First-principles data

alpha-alumina [No. 167], Pt replacing Al; r2SCAN with HSE06 band edges; zero phonon line (hole capture at charge 0) 4.18 eV; relaxation energy (hole capture at charge 0) 1.47 eV; mean phonon energy (hole capture at charge 0) 74 meV; lower bound on the Huang Rhys factor (hole capture at charge 0) 20.0; classical barrier to nonradiative capture (hole capture at charge 0) 1.25 eV; emission width at 300 K (hole capture at charge 0) 0.82 eV
a-InGaZnO (In:Ga:Zn = 3:1:1), In atom (bonded to 6 O at 2.07 to 2.29 Å), quenched structure 1, no defects; LAK on r2SCAN geometries (remark: such values missed their lab check, which had only other elements; a learned potential made the glass); quadrupole coupling C_Q of ¹¹⁵In 137 MHz
the gas-phase reaction SiH3N(CH3)2 → SiH2N(CH3)2 + H; a collision-limit estimate on PBE0-D3(BJ) with Lindemann falloff (remark: not checked against measurements); log10 of an upper bound on the rate constant in s⁻¹ (300 °C, in 100 Pa of N2) -15.3
gas-phase EI fragmentation pathway Fe(CO)(NO) + e⁻ → [Fe(NO)]⁺ + CO + 2e⁻; PBE0-D3(BJ)//ωB97X-D3(BJ) (remark: not checked against measurements); thermochemical threshold energy at 0 K 8.76 eV
orthorhombic Hf0.5Zr0.5O2(100) on amorphous SiO2, Zr atom (bonded to 6 O at 2.05 to 2.46 Å; 2.1 Å from the defect's centre; 3.6 Å into the orthorhombic Hf0.5Zr0.5O2 from the interface) at an O vacancy (charge -2; 1.8 Å into the orthorhombic Hf0.5Zr0.5O2 from the interface) in a stack; PBEsol ΔSCF on HSE06 geometries (remark: atoms' shifts narrowly missed their lab check; one small model of the interface; the alloy is an ordered stand-in); core-level Zr 3d binding-energy shift (relative to the mean line inside the orthorhombic Hf0.5Zr0.5O2 without the defect) -2.15 eV; initial-state part of the Zr 3d shift (relative to the mean line inside the orthorhombic Hf0.5Zr0.5O2 without the defect) -1.42 eV; final-state (screening) part of the Zr 3d shift (relative to the mean line inside the orthorhombic Hf0.5Zr0.5O2 without the defect) -0.73 eV
the reaction CH2CCHCH* + O* → CH2CCHC* + OH* on Rh(111); rev-vdW-DF2 (remark: not checked against measurements); reaction energy (each species adsorbed separately) 0.25 eV
gaseous Ge(OEt)2; ωB97M-V//PBE0-D3(BJ); ground-state spin multiplicity 1
bare GaN(10-10), Cl atom (in BCl2; bonded to B; one of 2 alike) of reacted BCl3 (split into BCl2 (on N) and Cl (on Ga)), coverage 1.01 per nm²; HSE06 ΔSCF on r2SCAN+rVV10 geometries (remark: its lab check passed, but had no case like this; other products may be lower); core-level Cl 2p3/2 binding energy (from the vacuum level of the adsorbate-free surface, calibrated to one measured line) 205.69 eV
the reaction Al(CH3)Cl2* → Al(CH3)Cl* + Cl* on Al/Ir-terminated IrAl(110); harmonic transition-state theory on RPBE//rev-vdW-DF2; log10 of the forward rate constant in s⁻¹ (200 °C) 9.7; log10 of the forward rate constant in s⁻¹ (300 °C) 10.3; log10 of the forward rate constant in s⁻¹ (400 °C) 10.7; log10 of the backward rate constant in s⁻¹ (300 °C, per site at unit coverages) 10.1; log10 of the reaction probability per collision from the gas (300 °C) -0.1
the gas-phase dissociation RhI(CO)3⁺ → RhI(CO)2⁺ + CO; ωB97M-V//ωB97X-D3(BJ) (remark: not checked against measurements); dissociation energy at 0 K 1.55 eV
Nb [Im-3m], Ti on Nb's site; DFT-r2SCAN; relaxation volume (216-site supercell) -1.1 Å³; distance from the defect atom to the nearest Nb atom 2.87 Å; Bader charge of the Ti defect atom 0.93 e
Co_W–H_ad defect pair in a free-standing trigonal-prismatic (2H) WS2 monolayer; DFT-HSE06 (remark: such sites, shapes and spins missed their lab check); distance from the Co atom to its nearest neighbour, S (charge 0) 2.20 Å; Bader charge of the Co atom (charge 0) 0.58 e; distance from the H atom to its nearest neighbour, S (charge 0) 1.35 Å; height of the H atom above the sheet's outer atomic plane (charge 0) 1.13 Å; Bader charge of the H atom (charge 0) 0.00 e; net spin moment (charge -1) 1 μB
Mg_Ni at the Σ3 (112)[1-10] STGB in CsCl-type NiAl, one impurity atom per 0.80 nm²; DFT-PBEsol (remark: not checked against measurements); Rice-Wang change in the work of separation per solute atom (negative if embrittling) (solute at its most stable site on either fracture surface) -1.97 eV
Cl-terminated Ge(111), reaction H(g) + Cl* → HCl(g) (abstraction by a radical) at a surface Ge atom, A = 1.25 nm² per surface cell; HSE06-D3(BJ)//r2SCAN+rVV10 with a CCSD(T) cluster correction (remark: r2SCAN+rVV10 missed its lab check on barriers); activation barrier (from the adsorbed state) 0.21 eV; transition-state energy (relative to the separated reactants) 0.20 eV; reverse barrier (from the adsorbed products) 1.29 eV; overall barrier (largest rise from any state to a later one, desorption included) 0.21 eV
Cu2O(100) with 5.6 bridging OH/nm² (model of native copper oxide), bis(ethylcyclopentadienyl)ruthenium adsorbed on a full inhibitor layer of acetic acid (bound by AcOH + OH* → C2H3O2* + H2O; 5.6 per nm²), less one molecule per cell,, A = 1.43 nm² per cell; transition-state theory on rev-vdW-DF2//r2SCAN+rVV10 (remark: not checked against measurements; with estimated vibrations); log10 of the rate constant of molecular desorption in s⁻¹ (150 °C) 12.4
cubic indium oxide, O vacancy neighboring H at an interstitial site, M_tot = 1 μ_B at q = +2, M_tot = 0 μ_B at q = +1, metastable state at q = +1; DFT-r2SCAN (remark: one charge is never the lowest (negative U); the pair isn't bound at some charges; such barriers missed their lab check, and real ones can be far lower); classical capture barrier from the configuration-coordinate curves (electron capture at charge +2) 0.05 eV
rutile TiO2 codoped with 1 Al_Ti and 1 F_O per 8 f.u., most stable candidate in the search, 0% biaxially strained (110) layer with Cm symmetry, rutile prototype axes with b ≥ a, monodomain at 0 K with no strain relaxation; r2SCAN+rVV10 with PBEsol's Born charges and ε∞ (remark: this method missed its lab check; the cell is polar, so this may be a frozen ferroelectric's response; undoped rutile TiO2 comes out much too soft); mean static permittivity 90.5; static permittivity normal to the film 83.2; static permittivity along a 77.2; static permittivity along b 77.2; static permittivity along c 117
aqueous cleavage of the Si-O bond of Si(OSiH3)2(OH)-OSiH3 (a cluster model of SiO2) by water (helped by NH4⁺), 3 additional explicit water molecules, 1 M etchant, associative mechanism; ωB97M-V/SMD//B3LYP-D4 (remark: this method missed its lab check); Gibbs energy barrier at 25 °C (largest rise from the reactants or any minimum reached first) 87.9 kJ/mol; log10 of the Eyring rate per bond in s⁻¹ (25 °C, 1 mol/L of etchant) -2.6; log10 of the second-order Eyring rate constant per bond in L mol⁻¹ s⁻¹ (25 °C, dilute limit) -2.6
monoclinic HfO2 [P21/c], Co on Hf's site, charge +1, spin 1, about C1 symmetry, nucleus: Hf with 7 O at 2.03 to 2.24 Å, 3.11 Å from the atom with the most spin; DFT-HSE06 (remark: hardly checked against measurements for such a metal; a lower, rearranged state exists; the ground state is unsure; the isotropic part lacks core polarization); isotropic ¹⁷⁷Hf hyperfine coupling a 6.25 MHz; axial ¹⁷⁷Hf hyperfine coupling b (A∥ = a + 2b) 0.54 MHz
titanium-doped ZrO2 in the polar Pca2_1 phase, Ti on 6.25% of cation sites, +2% biaxially strained (001) film, disorder represented by a single Zr30Ti2O64 SQS, concerted polarization flip, polar and spacer layers exchanging roles; DFT-r2SCAN (remark: the same calculation in r2SCAN+rVV10 missed its lab check; probably an upper bound; real films switch at far lower fields); intrinsic coercive field from the path's steepest slope (forward) 30.7 MV/cm; intrinsic coercive field from the path's steepest slope (backward) 23.4 MV/cm
Mo(CO)6 on the clean rutile TiO2(110) surface, 0.87 intact molecules per nm²; rev-vdW-DF2//r2SCAN+rVV10 (remark: not checked against measurements; depends on the slab's thickness); adsorption energy (negative if bound) -0.65 eV
dissociation of adsorbed SiHN(CH3)2 into SiN(CH3)2* and H* on Si-terminated TaSi2(10-12); harmonic transition-state theory on rev-vdW-DF2 (remark: this method missed its lab check on barriers); log10 of the forward rate constant in s⁻¹ (200 °C) 12.7; log10 of the forward rate constant in s⁻¹ (300 °C) 13.0; log10 of the forward rate constant in s⁻¹ (400 °C) 13.1; log10 of the backward rate constant in s⁻¹ (300 °C, per site at unit coverages) 10.7
vanadium disilicide (VSi2) [No. 180], random distribution of vanadium vacancies, concentration 17% on the vanadium sublattice, 5.8 per 100 sites overall, frozen ions, orientationally averaged; r2SCAN + Kubo-Greenwood on PBEsol geometries (remark: not checked against measurements; the host has few or slow carriers, so it may be off severalfold); residual resistivity 224 μΩ cm; residual resistivity per defect concentration 38 μΩ cm per % of sites
gas-phase reaction In(NEt2) → InH + EtN=CHMe; ωB97M(2)//PBE0-D3(BJ) (remark: not checked against measurements); reaction enthalpy at 298 K 133.5 kJ/mol
N substituting for Te in free-standing monolayer GaTe; rev-vdW-DF2 (remark: such values missed their lab check); transition level above valence band (+1/0) -0.16 eV; transition level below conduction band (+1/0) 1.61 eV; transition level relative to the vacuum level (+1/0) -5.65 eV; transition level above valence band (0/-1) 0.67 eV; transition level below conduction band (0/-1) 0.79 eV; transition level relative to the vacuum level (0/-1) -4.83 eV
the gas-phase dissociation AlCl(NHtBu) → AlCl + NHtBu; CCSD(T)//ωB97X-D3(BJ) (remark: not checked against measurements); bond dissociation energy at 0 K 2.23 eV
the gas-phase reaction SiH2(NHtBu)2 → SiH2(NH2)(NHtBu) + Me2C=CH2; r2SCAN-D4//PBE0-D3(BJ) (remark: not checked against measurements); reaction enthalpy at 298 K 62.0 kJ/mol
aqueous-phase B–O hydrolysis of the borosilicate glass model B(OH)2–OSi(OH)3 with H3O⁺ as the acid, 1 further explicit water, etchant at 1 mol/L, associative path; LC-ωPBE-D3(BJ)/SMD//B3LYP-D4 (remark: this method missed its lab check; the change with temperature is unreliable; with so few waters the separated reactants lie too high, so the etchant seems too reactive); log10 of the Eyring rate per bond in s⁻¹ (80 °C, 1 mol/L of etchant) 0.5; log10 of the Eyring rate per bond in s⁻¹ (160 °C, 1 mol/L of etchant) 1.3
amorphous oxide of In and Zn in the atomic ratio 2:1, In atom (with a share of the trapped electrons; neighbours O at 2.16, 2.17 and 2.20 Å; nearest metal In at 3.33 Å; 1.71 Å from the defect) at an O vacancy (charge 0; the missing O was bonded to 3 In; nearest metals In at 1.7 Å, In at 1.8 Å, In at 2.8 Å, In at 3.3 Å and In at 3.7 Å); HSE06 ΔSCF on r2SCAN geometries (remark: not checked against measurements; a learned potential made the glass); core-level In 3d binding-energy shift (relative to its element's mean in the defect-free film) -0.24 eV
reaction SiClCH3* → CH3* + SiCl* on Ni-terminated δ-Ni2Si(100) (axes b < a < c); harmonic transition-state theory on optB88-vdW//rev-vdW-DF2 (remark: the same calculation in rev-vdW-DF2 missed its lab check on barriers); log10 of the forward rate constant in s⁻¹ (200 °C) 4.4; log10 of the forward rate constant in s⁻¹ (300 °C) 5.8; log10 of the forward rate constant in s⁻¹ (400 °C) 6.9; log10 of the backward rate constant in s⁻¹ (300 °C, per site at unit coverages) 9.4
amorphous In-Ga-Zn oxide (In:Ga:Zn = 1:3:2), O atom (bonded to 2 Ga and 2 Zn at 1.95 to 2.05 Å), defect-free, quenched sample 1; LAK on r2SCAN geometries (remark: such values missed their lab check; a learned potential made the glass); quadrupole coupling C_Q of ¹⁷O -2.15 MHz
Si0.5Ge0.5(100)-(2×1) with the dangling bond of every dimer atom saturated by one H, reacted SOCl2 (split into ClOS (on Si) and Cl (on Ge)), 0.82 nm⁻² coverage; r2SCAN on r2SCAN+rVV10 geometries (remark: one random arrangement of the alloy; other products may be lower); shift of the vacuum level by the adsorbate (relative to the adsorbate-free surface) 0.49 eV